First-principles data

compound, symmetry, theory, result
calcium metavanadate (CaV2O6), "C2/c, No. 15", r2SCAN, stiffness coefficient c11 69.8 GPa; stiffness coefficient c12 37.5 GPa; stiffness coefficient c13 21.3 GPa; stiffness coefficient c22 50.7 GPa; stiffness coefficient c23 15.5 GPa; stiffness coefficient c33 84.6 GPa
Sc7Co2Te2, "Imm2, No. 44", r2SCAN, stiffness coefficient c11 131 GPa; stiffness coefficient c12 52.0 GPa; stiffness coefficient c13 58.6 GPa; stiffness coefficient c22 109 GPa; stiffness coefficient c23 53.7 GPa; stiffness coefficient c33 104 GPa
C12H18MoN6O3, "R-3, No. 148", r2SCAN+rVV10, stiffness coefficient c15 4.1 GPa
Al7BN8, "Cm, No. 8", r2SCAN, stiffness coefficient c46 9.8 GPa
DyNiSn, "Pnma, No. 62", r2SCAN, stiffness coefficient c44 51.1 GPa; stiffness coefficient c55 52.6 GPa; stiffness coefficient c66 52.6 GPa
Y6SbAs2Te3, "C2/m, No. 12", r2SCAN+rVV10, stiffness coefficient c46 -10.0 GPa
Au5In, "Cmmm, No. 65", r2SCAN, stiffness coefficient c44 31.0 GPa; stiffness coefficient c55 20.6 GPa; stiffness coefficient c66 19.4 GPa
MgTiFe4, "F-43m, No. 216", r2SCAN, stiffness coefficient c11 158 GPa; stiffness coefficient c12 80.9 GPa; stiffness coefficient c44 77.5 GPa
BaV2O2F8, "P-1, No. 2", r2SCAN+rVV10, stiffness coefficient c44 28.6 GPa; stiffness coefficient c55 20.2 GPa; stiffness coefficient c66 31.4 GPa; stiffness coefficient c14 -1.5 GPa; stiffness coefficient c15 -1.7 GPa; stiffness coefficient c16 -13.5 GPa
CrCoP2, "Pmc2_1, No. 26", r2SCAN, stiffness coefficient c11 230 GPa; stiffness coefficient c12 105 GPa; stiffness coefficient c13 80.8 GPa; stiffness coefficient c22 342 GPa; stiffness coefficient c23 105 GPa; stiffness coefficient c33 345 GPa
ordered Mg0.5Zn0.5SO4, "P2_1/c, No. 14", r2SCAN, stiffness coefficient c46 1.8 GPa
Mg3Rh4Cu, Pmmm, r2SCAN, stiffness coefficient c11 200 GPa; stiffness coefficient c12 113 GPa; stiffness coefficient c13 113 GPa; stiffness coefficient c22 253 GPa; stiffness coefficient c23 63.4 GPa; stiffness coefficient c33 253 GPa
SbSe, "C2/m, No. 12", r2SCAN+rVV10, stiffness coefficient c46 -5.9 GPa
TaCoRhPd, "Pmmm, No. 47", r2SCAN, stiffness coefficient c44 139 GPa; stiffness coefficient c55 184 GPa; stiffness coefficient c66 147 GPa
Al3O3(PO4), "R3m, No. 160", r2SCAN, stiffness coefficient c11 310 GPa; stiffness coefficient c12 119 GPa; stiffness coefficient c13 123 GPa; stiffness coefficient c33 347 GPa; stiffness coefficient c44 93.0 GPa; stiffness coefficient c14 -10.1 GPa
baria (BaO), "Pm-3n, No. 223", r2SCAN+rVV10, stiffness coefficient c11 64.0 GPa; stiffness coefficient c12 35.5 GPa; stiffness coefficient c44 3.1 GPa
La3Mg7Zn4, "C2/m, No. 12", r2SCAN, stiffness coefficient c46 -1.0 GPa
Zr3TiAs2P2, P3m1, r2SCAN, stiffness coefficient c11 211 GPa; stiffness coefficient c12 86.7 GPa; stiffness coefficient c13 94.5 GPa; stiffness coefficient c33 244 GPa; stiffness coefficient c44 123 GPa; stiffness coefficient c14 3.8 GPa
Ca8PtIn2, "C2/m, No. 12", r2SCAN, stiffness coefficient c46 5.9 GPa
Ca2InOsO6, "P2_1/c, No. 14", r2SCAN, stiffness coefficient c11 244 GPa; stiffness coefficient c12 135 GPa; stiffness coefficient c13 106 GPa; stiffness coefficient c22 286 GPa; stiffness coefficient c23 110 GPa; stiffness coefficient c33 270 GPa
Mn3Ni2RhAs3, "Amm2, No. 38", r2SCAN, stiffness coefficient c44 59.8 GPa; stiffness coefficient c55 42.1 GPa; stiffness coefficient c66 43.4 GPa
MgRh5Ga4, P4/mmm, r2SCAN, stiffness coefficient c11 312 GPa; stiffness coefficient c12 133 GPa; stiffness coefficient c13 125 GPa; stiffness coefficient c33 295 GPa; stiffness coefficient c44 87.7 GPa; stiffness coefficient c66 93.2 GPa
Tm2Ni2Al, "Immm, No. 71", r2SCAN, stiffness coefficient c44 25.0 GPa; stiffness coefficient c55 39.6 GPa; stiffness coefficient c66 63.3 GPa
Ta3Fe8In, P3m1, r2SCAN, stiffness coefficient c11 312 GPa; stiffness coefficient c12 112 GPa; stiffness coefficient c13 99.7 GPa; stiffness coefficient c33 328 GPa; stiffness coefficient c44 73.5 GPa; stiffness coefficient c14 2.0 GPa